At the HISS+SOC level, Mo$_2$Nb in Cmcm shows a calculated band gap of 0.00 eV.
At the mBJ level, Ba4CaTe5 in I4/mmm shows a calculated band gap of 2.21 eV.
According to r²SCAN+rVV10, Sc$_2$HgSe$_2$Te$_2$ in C2 has a calculated band gap of 1.29 eV.
According to r2SCAN, CuSiAsSe in R3m (on the lattice of CuSiAsS) has a calculated band gap of 0.00 eV.
At the RS-DDH level, Sn$_3$TiO$_8$ in C222 shows a calculated band gap of 4.86 eV.
At the r2SCAN level, ZnRuTi$_2$ in P4/mmm (uniaxial strain ε = -2% along [001]) shows a calculated band gap of 0.00 eV.
According to LDA, ordered Mg$_{0.5}$Cd$_{0.25}$Zn$_{0.25}$Te in I$\bar{4}$ has a calculated band gap of 1.42 eV.
According to PBEsol+D3(BJ), In3GaSe3S in Cm (+1.5% uniaxial strain along [001], other dimensions held) has a calculated band gap of 0.39 eV.
According to HSE06, ordered Ta$_3$ZnAl$_{0.5}$In$_{1.5}$ in I4mm has a calculated band gap of 0.00 eV.
At the TPSSh level, CO2 in P42/mnm (at 2 GPa) shows a calculated band gap of 8.03 eV.
Experiment gives HfNi2Sn (Fm-3m) a band gap of 0 eV (Heusler, a metal, no gap). At the HISS level, full-Heusler HfNi2Sn in Fm-3m shows a calculated band gap of 0.00 eV.
According to HSEsol, Cd3HgSTe3 in R3m has a calculated band gap of 0.49 eV.